## SiO2/Si0.75Ge0.25(110) interface with the Si0.75Ge0.25 strained to Si, Si dangling bond (backed by three Si, a centre of the Pb family) near the interface, 0.7 Å into the Si0.75Ge0.25 from interface 2, total charge 0, reaction: Si-H + H2O → Si-OH + H2
DFT-HSE06 results
remark: one path at one site in one model; the bonds that change differ from those named; the products have a lower arrangement; not checked against measurements
FS energy vs. lone neutral passivated center and H2O(g): 0.95 eV

## a Si dangling bond (backed by three Si) near the interface of HfO2 on Si(001), 0.6 Å into the Si from interface 1, the upper (001) face of Si against HfO2, total charge 0, reaction: Si-F + H2O → Si-OH + HF
HISS results
remark: one path at one site in one model; the bonds that change differ from those named; an end point may not be fully relaxed; the path dips below its end; not checked against measurements
FS energy vs. lone neutral passivated center and H2O(g): 0.45 eV

## (001) silicon with a SiO2 overlayer, Si dangling bond (backed by three Si, a centre of the Pb family) near the interface, 0.9 Å into the Si from interface 1, total charge 0, reaction: Si-F + H2O → Si-OH + HF
DFT-HSE06 results
remark: one path at one site in one model; the products have a lower arrangement; not checked against measurements
FS energy vs. lone neutral passivated center and H2O(g): 0.50 eV